With r2SCAN+rVV10, we obtain for Ti₅Ga₃ (space group P6₃/mcm, No. 193) a ρ of 5.71 g/cm^3, an E_compound − E_competing phases of 27 meV/atom, an E_coh of 4.70 eV atom⁻¹ and a total density of states (TDOS) at EF of 0.48 per eV per atom.
With r2SCAN+rVV10, we obtain for rutile-type ZrO₂ a ρ of 5.33 g/cm^3 and an E_coh of 7.60 eV atom⁻¹. Measurements on ZrO2 (baddeleyite, P21/c) find a density of 5.89 g/cm³. Measurements on ZrO2 (phase not stated) find a cohesive energy of 7.6 eV per atom.
With DFT-r2SCAN, we obtain for AuCu3-type LuPt₃ a ρ of 18.98 g/cm^3, an E_compound − E_competing phases of -173 meV/atom, an E_coh of 6.46 eV atom⁻¹ and a total density of states (TDOS) at EF of 0.74 per eV per atom.
With DFT-PBEsol, we obtain for Ti₃Bi (space group Cmcm, No. 63) a ρ of 8.12 g/cm^3, an E_compound − E_competing phases of 28 meV/atom and a total density of states (TDOS) at EF of 1.21 per eV per atom.